DFT results

(1 0 1)-oriented Cu2GeSe4 surface (#121), 14.3 Å thick film by LDA → theoretical band gap Eg 0.00 eV
PbK2P3 (#166) by r2SCAN+rVV10 → theoretical band gap Eg 0.00 eV
(11-20)-oriented ordered Si0.5Ge0.5 surface (#164), 9.9-Å-thick slab passivated with hydrogen by PBEsol → theoretical band gap Eg 1.04 eV; vs observed: Si0.5Ge0.5 (alloy, amorphous): optical gap = 1.45 eV (film, hydrogenated a-Si,Ge:H, about 50 at.% Ge, glow discharge, Tauc plot)
(10-10)-oriented 211 MAX phase AlNb2C surface, 13.5 Å thick film by PBEsol → theoretical band gap Eg 0.00 eV; vs observed: bulk AlNb2C (MAX phase, P63/mmc): band gap = 0 eV (a metal, no gap)
GaLaTe3 (#156) by r²SCAN → theoretical band gap Eg 0.50 eV
CuPt-ordered InGaP2 (R3m), (11-20) surface, 6.1 Å film by PBEsol → theoretical band gap Eg 0.58 eV; vs observed: bulk Ga0.5In0.5P (CuPt-ordered, R3m): band gap = 1.85 eV (298 K, ordered alloy, smallest gap observed)
ZrSe3 (#11), isolated sheet, 2L by PBE+D3(BJ) → theoretical band gap Eg 0.00 eV; vs observed: bulk ZrSe3 (ZrSe3 type, P21/m): optical gap = 1.2 eV (optical absorption)
(1 0 0)-oriented VZrSi surface (#129), 9.2 Å thick film by PBE → theoretical band gap Eg 0.00 eV